Simulation summary

platinum arsenide (Pt5As) [C2/m] by r²SCAN -> Pt 5d projected DOS at the Fermi level (states/eV per Pt atom) 0.66, As 4s projected DOS at the Fermi level (states/eV per As atom) 0.13, As 4p projected DOS at the Fermi level (states/eV per As atom) 0.23
KCa2AcTe4 [P2/m] by HSE -> calculated E_gap 1.7 eV
LaAl2C2 [P-3m1] by r²SCAN -> energy width ΔE of the hyperbolic window 1.01 eV, average interband dielectric loss factor ε″ over the 800–2500 nm band 1.3
RbKSiSe3 [C2/m] by r2SCAN+rVV10 shifted to the HSE06 gap -> E_onset (direct absorption, α = 1/μm) 3.39 eV, calculated absorption onset relative to the band gap 0.55 eV, E_onset (direct absorption, α = 10/μm) 4.17 eV, α_direct at λ = 589 nm 0.00 per μm, photovoltaic efficiency limit of a 0.5 μm film from direct optical transitions 1.6 %
lithium chromium protactinium nitride (Li2Cr3PaN6) [C2/m] by r²SCAN -> worst-axis resistivity scaling figure of merit ρ_0 × λ 111 ×10⁻¹⁶ Ω m², spin polarization P of the electric current 57 %
RbScGeCl6 [P312] by r2SCAN+rVV10 -> V_zz(Rb) -1.91 ×10²¹ V/m², EFG asymmetry parameter η at the Rb site 0.00, magnitude of the Rb quadrupole coupling constant 6.16 MHz, frequency of the uppermost Rb NQR line 3.08 MHz, V_zz(Sc) -0.16 ×10²¹ V/m², EFG asymmetry parameter η at the Sc site 0.00
C32H34Cl4O6W2 [P-1] by r2SCAN + SOC -> energy separation of the spin-split valence bands 0.00 meV, VB spin-splitting coefficient α 0.00 eV Å, conduction band spin-splitting energy 0.00 meV, conduction band spin splitting parameter α_c 0.00 eV Å
iron nitride (FeN4) [C2/m] by r²SCAN -> number of electrons in occupied 3d states per Fe atom 6.5, band center ε_3d − E_F of occupied Fe states -2.46 eV, number of electrons in occupied 2p states per N atom 2.9, band center ε_2p − E_F of occupied N states -6.74 eV
bismuth hafnium niobium oxide (BiHfNbO6) [P42nm] by r²SCAN -> m_e* (∥ ab) 3.1 m_e, c-axis electron effective mass 1.4 m_e
intermetallic LaMgPtAl [Amm2] by r²SCAN -> average Bader charge of La 1.32 e, average Bader charge of Mg 1.37 e, average Bader charge of Pt -3.35 e, average Bader charge of Al 0.66 e
palladium indium bismuth telluride (Pd7InBi2Te2) [I4/mmm] by r²SCAN -> number of electrons in occupied 6s states per Bi atom 1.8, band center ε_6s − E_F of occupied Bi states -11.25 eV, number of electrons in occupied 6p states per Bi atom 3.1, band center ε_6p − E_F of occupied Bi states -3.03 eV, number of electrons in occupied 5s states per Te atom 1.8, band center ε_5s − E_F of occupied Te states -11.62 eV
CsSmSiS4 [P212121] by r2SCAN+rVV10 (remark: 4f levels left out) -> band gap pressure coefficient -41.4 meV/GPa, calculated slope of E_g versus the natural logarithm of volume 1.09 eV, calculated rate of change of the minimum vertical gap with the natural logarithm of volume 1.19 eV, inverse volume compressibility 26.4 GPa